Simulation summary

[HSE06 hybrid DFT] InGaTe (space group P3m1): C13 = 24.36 GPa, C33 = 39.07 GPa, C44 = 26.82 GPa, Poisson's ratio from the Hill-averaged bulk and shear moduli = 0.232, longitudinal sound speed in the polycrystalline material = 2.839 km/s, polycrystalline transverse sound velocity = 1.678 km/s
[DFT (PBEsol)] YInS₂ (space group R3̄m): C13 = 30.66 GPa, C33 = 92.90 GPa, C44 = 26.61 GPa, Poisson's ratio from the Hill-averaged bulk and shear moduli = 0.260, longitudinal sound speed in the polycrystalline material = 4.320 km/s, polycrystalline transverse sound velocity = 2.461 km/s
[DFT (PBEsol)] VRh₂Ir (space group P4/mmm): C13 = 208.9 GPa, C33 = 516.3 GPa, C44 = 242.3 GPa, Drude ħω_p (rms average over x, y and z) = 5.549 eV, in-plane Drude plasma frequency = 5.458 eV, Drude plasma energy ħω_p along the c axis = 5.729 eV
[DFT (PBEsol)] SbRhF₆ (space group R3̄): C13 = 18.02 GPa, C33 = 54.56 GPa, C44 = 35.04 GPa, Poisson's ratio from the Hill-averaged bulk and shear moduli = 0.090, longitudinal sound speed in the polycrystalline material = 2.884 km/s, polycrystalline transverse sound velocity = 1.936 km/s
[DFT (PBEsol)] LiLuSeTe (space group P3m1): C13 = 22.33 GPa, C33 = 57.25 GPa, C44 = 3.36 GPa, Poisson's ratio from the Hill-averaged bulk and shear moduli = 0.366
[DFT (PBEsol)] Ni₂CuIn (space group P4/mmm): C13 = 142.2 GPa, C33 = 215.0 GPa, C44 = 105.9 GPa, Drude ħω_p (rms average over x, y and z) = 4.426 eV, in-plane Drude plasma frequency = 3.837 eV, Drude plasma energy ħω_p along the c axis = 5.416 eV
[r2SCAN meta-GGA] MgCd₄Se₅ (space group I4̄m2): C13 = 45.73 GPa, C33 = 62.45 GPa, C44 = 23.28 GPa, Poisson's ratio from the Hill-averaged bulk and shear moduli = 0.361, longitudinal sound speed in the polycrystalline material = 3.780 km/s, polycrystalline transverse sound velocity = 1.761 km/s
[DFT (PBEsol)] Li₂BeSiSe₄ (space group I4̄): C13 = 37.93 GPa, C33 = 53.26 GPa, C44 = 31.47 GPa, Poisson's ratio from the Hill-averaged bulk and shear moduli = 0.303, longitudinal sound speed in the polycrystalline material = 4.349 km/s, polycrystalline transverse sound velocity = 2.314 km/s